First-principles data

HSE run on Mg3Pt2Ag [No. 123] finished: calculated band gap = 0.00 eV
PET-MAD-S 1.6 (machine-learned potential) run on LiGaSe2 [I-42d] finished: stiffness matrix element C44 = 27.68 GPa, ν_VRH = 0.290, aggregate compressional wave velocity VP = 3.863 km/s, transverse sound velocity vt of the polycrystalline aggregate = 2.102 km/s, θD from elastic constants = 244.1 K
r²SCAN run on In5P2As2Sb [No. 8], -0.8% uniaxial strain parallel to [100] finished: mean atomic volume = 28.4 Å³ per atom
HISS run on Cu2CdSiSeTe3 [No. 8], -1% uniaxial strain parallel to [100] finished: mean atomic volume = 26.4 Å³ per atom
DFT-LDA run on AgNiP [No. 139] finished: calculated band gap = 0.00 eV
rigid-ion Morse (force field) run on SrMg2Ti2O7 [No. 44] (remark: doubtful) finished: lowest optical-branch frequency at the BZ center (negative for an imaginary mode) = 132.5 cm⁻¹
GGA-PBEsol run on SnTiGe2Te2 [No. 99] finished: bulk modulus B = 73 GPa
GGA-PBEsol run on KTaO3 [Cmmm] finished: VRH shear modulus G = 63.78 GPa, polycrystalline Young's modulus (Hill) = 166.4 GPa, ΔE relative to Pm-3m = 40.78 meV/atom, ν_VRH = 0.304, aggregate compressional wave velocity VP = 5.833 km/s [expt.: KTaO3 (Pm-3m): shear modulus = 124 GPa, Young's modulus = 316 GPa, Poisson's ratio = 0.27]
r²SCAN run on LaPt4Zn [No. 187] finished: ρ = 14.76 g cm⁻³, average nearest-neighbor distance = 2.738 angstrom, lattice parameter a = 5.465 angstrom, lattice parameter c = 4.284 angstrom, average Zn-site bond length (6 nearest neighbors) = 2.650 angstrom
optB88-vdW run on CsRbAlGaS4 [No. 5] finished: formation energy per atom = -1.46 eV/atom
GGA-PBEsol run on Nb3Mo2 [I4/mmm] finished: ρ0λ within the basal plane = 6.096 10⁻¹⁶ Ω m², ρ0 × λ (∥ c) = 8.281 10⁻¹⁶ Ω m², ν_VRH = 0.345, aggregate compressional wave velocity VP = 5.849 km/s, transverse sound velocity vt of the polycrystalline aggregate = 2.845 km/s, θD from elastic constants = 373.7 K [expt.: Nb0.6Mo0.4 (alloy, bcc, Im-3m): Debye temperature = 371.1 K (calorimetric)]
HSE run on Ti3Ru2Ga [No. 123] finished: bulk modulus B = 193 GPa
HSE run on ordered Mg0.5Zn0.5O [No. 123], +3% strain along [110], no Poisson relaxation finished: calculated band gap = 3.07 eV [expt.: Mg0.5Zn0.5O (alloy): band gap = 4.5 eV (film, metastable solid solution)]
GGA-PBEsol run on Ti2HfGa5 [No. 107] finished: formation energy per atom = -0.40 eV/atom
GGA-PBEsol run on Ga2AlPSb2 [No. 119] finished: formation energy per atom = 0.06 eV/atom
GGA-PBEsol run on Cd3HgSTe3 [No. 160] finished: formation energy per atom = -0.35 eV/atom
r²SCAN run on TaMoAsP [Imm2] finished: formation energy per atom = -0.64 eV/atom
SevenNet-l3i5 (machine-learned potential) run on NaAgF6 [No. 148], +2% uniaxial strain parallel to [1-100] finished: mean atomic volume = 14.8 Å³ per atom
r²SCAN run on chalcopyrite magnesium silicon phosphide [No. 122], +2% uniaxial strain parallel to [100] finished: lowest optical-branch frequency at the BZ center (negative for an imaginary mode) = 134.7 cm⁻¹, average lattice thermal conductivity at 300 K = 24.88 W/(m K), phonon thermal conductivity κph in the plane normal to c at 300 K = 25.48 W/(m K), lattice thermal conductivity κL along c at 300 K = 23.69 W/(m K), orientation-averaged phonon thermal conductivity at 300 K for isotopically pure material = 25.45 W/(m K)
HSE run on K2SnTaO6 [No. 225] finished: lowest optical-branch frequency at the BZ center (negative for an imaginary mode) = 168.0 cm⁻¹
PBEsol+DMFT run on Ti2GaN [No. 166] finished: largest screened d-shell local moment in the paramagnetic phase = 0.111 μ_B, maximum equal-time d-shell moment = 1.548 μ_B, effective mass enhancement = 1.196
GGA-PBEsol run on CdHg3Se3Te [No. 160] finished: VRH shear modulus G = 13.95 GPa, polycrystalline Young's modulus (Hill) = 38.17 GPa, stiffness matrix element C11 = 70.95 GPa, stiffness matrix element C12 = 38.23 GPa, stiffness matrix element C13 = 34.82 GPa, stiffness matrix element C33 = 76.74 GPa
GGA-PBEsol run on ceria (cerium dioxide) [No. 225], +1.5% uniaxial strain parallel to [001] finished: strain energy = 2.574 meV/atom, tension-positive uniaxial stress = 4.518 GPa
HSEsol run on FeNi5Ga2 [No. 139] (remark: doubtful: it relaxed to a cell whose proportions differ from the given one's by over 8%) finished: density of states within about 0.4 eV of the Fermi energy = 0.270 states/eV per atom, spin polarization near the Fermi level = -15.22 %, max. atomic spin moment ms = 3.260 μ_B, mixing enthalpy with respect to Pm-3m Fe3Ga and Pm-3m Ni3Ga = -11.43 meV/atom
GGA-PBEsol run on BeAgAuSiS4 [No. 82] finished: calculated band gap = 1.65 eV
GGA-PBEsol run on Zn2GaPN4 [No. 82], (001) biaxial strain, ε = +3% finished: lowest optical-branch frequency at the BZ center (negative for an imaginary mode) = 166.0 cm⁻¹
HSE run on LaZn2Al2 [No. 139] finished: density of states within about 0.2 eV of the Fermi energy = 0.247 states/eV per atom
evGW0@r2SCAN run on CaSr2As2 [P-3m1] finished: calculated lowest direct bandgap = 1.540 eV
PET-OMat-S (machine-learned potential) run on ScPd2AgGa2 [P-3m1] finished: stiffness matrix element C44 = 30.35 GPa, ν_VRH = 0.355, aggregate compressional wave velocity VP = 4.296 km/s, transverse sound velocity vt of the polycrystalline aggregate = 2.038 km/s, θD from elastic constants = 266.6 K
mBJ run on LiScAuTl [No. 216] (remark: doubtful: the gap is so narrow that the bands may be inverted) finished: mh* (harmonic average over directions) = 0.389 mₑ
DFT-LDA run on Ag2AuIn [No. 123] finished: lowest optical-branch frequency at the BZ center (negative for an imaginary mode) = 78.51 cm⁻¹
GGA-PBEsol run on Cs3CdH5 [No. 140] finished: formation energy per atom = -0.22 eV/atom